Calculated properties

Formula, Space group, System, measured, Method, Remark, Result
TiO, -, "(10-11)-oriented slab, ca. 7 Å thick, outermost oxygen exchanged for sulfur", -, DFT (PBEsol), -, workfunction 4.4 eV
ThCoSi3, #107, "(100) surface plane, 12.4 Å thick film", -, r2SCAN meta-GGA, -, avg. NN distance r_NN 2.402 Å; slab thickness between the outermost nuclei 10.62 Å; shortest interatomic distance d_min 2.173 Å
Ge2SbAuTe5, #156, "Bi-for-Ge substitution (BiGe) (site 1 of 2), sublattice concentration 1/8", -, r2SCAN meta-GGA, doubtful: it includes the strain energy of another functional's geometry, substitution energy -0.4 eV
B2 CoFe, #221, "(110) surface plane, 6.0 Å thick film", "bulk CoFe (phase not stated): band gap 0 eV (metallic, no gap)", DFT (PBE), -, computed energy gap 0.0 eV
In4AlP3Sb2, #8, "Te-for-Sb substitution (TeSb) (next to 3 Al and 1 In), sublattice concentration 1/6", -, r2SCAN meta-GGA, -, substitution energy 0.3 eV
LaYAl6, #187, -, -, SevenNet-l3i5 (machine-learned potential), -, mean atomic volume 21 Å3/atom
rock-salt BaO, -, "(110) surface plane, 9.9 Å thick film", "bulk BaO (NaCl type, Fm-3m): smallest direct gap 3.98 eV (single crystal, 2 K, direct gap at X point)", HSE06@PBE, -, computed smallest direct gap 2.741 eV
Cd3Hg3Be5ZnS12, P31m, -, -, DFT (PBE), -, mean atomic volume 21 Å3/atom
Pd, Fm-3m, "(111) surface, 11.2 Å film", "Pd (fcc, Fm-3m): mean surface energy 2.1 J/m²", optB88-vdW, doubtful: it includes the strain energy of another functional's geometry, surface energy γ 1.5 J/m2
Cu2InScO4, #164, -, -, DFT (PBEsol), -, mean atomic volume 13 Å3/atom
TiCo2Al, #123, "Fe-for-Al substitution (FeAl), 25% Fe doping", -, DFT-LDA, -, total spin moment m_s of the cell 5.703 Bohr magnetons; maximum site-projected spin moment 2.697 Bohr magnetons
Pb3HgSeTe3, #38, "(010) surface plane, 12.1 Å thick film", -, DFT (PBE), -, surface energy γ 0.3 J/m2
HfGeTe4, #36, "(110) surface plane, 11.5 Å thick film", -, PET-OMAD-S (machine-learned potential), -, surface energy γ 0.6 J/m2
CSi2, #156, "(11-20) surface plane, 4.8 Å thick film", -, DFT (PBEsol), -, avg. NN distance r_NN 1.930 Å; slab thickness between the outermost nuclei 4.464 Å; shortest interatomic distance d_min 1.795 Å
Nb3Al8, #12, -, -, DFT (PBE), -, mean atomic volume 16 Å3/atom
Ga4AlAs5, I-4, "(100) surface, 18.2 Å film", -, PBE0@PBE, -, ionisation energy 5.0 eV
Mo2Te3S, Cm, "sheet, 1 layer", -, HSE06@PBE, doubtful, EA 3.8 eV
ZrPtSi2, Pmc21, "(010) surface, 13.8 Å film", -, r2SCAN meta-GGA, -, computed energy gap 0.0 eV
NiS, P42/mmc, "neutral H interstitial, 32-atom cell, S-rich", -, DFT (PBEsol), -, defect formation energy -0.2 eV
SbSeI, #62, "neutral Se vacancy defect (VSe), periodic cell with 24 atoms", -, r2SCAN+D3(BJ), -, "avg. 1NN radial relaxation around the defect (+ outward, − inward) -0.177 Å; maximum host-atom displacement 0.545 Å"
L12-ordered NiPt3, -, -, -, LAK, not the ground state, "near-Fermi-level density of states (DOS, window half-width ≈ 0.4 eV) 1.103 states/eV per atom; spin polarization around the Fermi energy -44.00 %; maximum site-projected spin moment 1.165 Bohr magnetons"
Ag2Nb2N3F3, #5, -, -, DFT (PBEsol), -, ΔE_f -1.2 eV atom⁻¹
Cs3TaO8, #121, "Cl-for-O substitution (ClO) (site 1 of 2), sublattice concentration 1/16", -, DFT-LDA, -, total spin moment m_s of the cell 1 Bohr magnetons; maximum site-projected spin moment 0.303 Bohr magnetons
rutile VO2, -, "(100) surface plane, 4.5 Å thick film", -, DFT (PBEsol), -, avg. NN distance r_NN 1.789 Å; slab thickness between the outermost nuclei 4.139 Å; shortest interatomic distance d_min 1.786 Å